Computed values

formula  space group  functional  result
Bi1 Na1 O3 Sr1  P2_1/m, #11  r2SCAN  m*h,b 1.4 m_e; valence-band hole effective mass at an angle of 8° to the reciprocal axis a* 3.7 m_e; mh* (8° from c) 15 m_e
Ce1 La1 O2 Se1  P3m1, #156  r2SCAN  hole effective mass mh* in the (001) plane 31 m_e
Cs2Pd(SeO3)2  C2/m  r2SCAN  m*h,b 5.2 m_e
Br3 Cl1 S1  Pmn2_1, #31  r2SCAN+rVV10  hole eff. mass (a direction) 0.48 m_e; effective mass of holes in the c direction 1.1 m_e
Br6 Ca1 Np1  C2/m, #12  r2SCAN+rVV10  m*h,b 15 m_e; hole eff. mass (9° from [101]) 17 m_e
Ca2 Cd1 F8 Sr1  Pmmm, #47  r2SCAN  m*h,b 3.9 m_e; hole eff. mass (a direction) 5.3 m_e; effective mass of holes in the c direction 19 m_e
Li5 Mn5 O12  C2/m, #12  r2SCAN+U  hole eff. mass (a direction) 3.9 m_e; m*h,b 21 m_e
Ba3 Ge1 O5  R3m, #160  r2SCAN  hole effective mass mh* in the (001) plane 19 m_e; effective mass of holes in the c direction 2.8 m_e
GaCrS3  C2/c  r2SCAN  hole eff. mass (2° from [101]) 1.1 m_e; m*h,b 3.1 m_e; mh* (22° from c) 8.9 m_e
Mn1 O7 Sb1 Y2  Imma, #74  r2SCAN+U  effective mass of holes in the c direction 0.95 m_e; m*h,b 4.0 m_e; hole eff. mass (a direction) 6.6 m_e
H1 K5 O5 Si1  C2/m, #12  r2SCAN  valence-band hole effective mass at an angle of 25° to the reciprocal axis a* 8.2 m_e; hole effective mass along [10−1] 17 m_e; m*h,b 25 m_e
O4 Sb1 Y1  P2_1/c, #14  r2SCAN  m*h,b 5.0 m_e; hole eff. mass (5° from [101]) 5.4 m_e; hole eff. mass (6° from [10−1]) 8.0 m_e
F8 Hg1 Tl2  C2/m, #12  r2SCAN  valence-band hole effective mass at an angle of 3° to the reciprocal axis a* 1.7 m_e; m*h,b 3.0 m_e; mh* (3° from c) 8.6 m_e
ordered Rb1.5Na0.5BO3  P-3m1, #164  r2SCAN  hole effective mass mh* in the (001) plane 3.4 m_e
Ba4 Mn1 O12 Pu3  Fmm2, #42  r2SCAN  hole eff. mass (a direction) 2.0 m_e
H1 Mn3 O6  Cm, #8  r2SCAN+U  hole eff. mass (25° from [10−1]) 1.0 m_e; m*h,b 5.6 m_e; hole eff. mass (30° from [101]) 5.8 m_e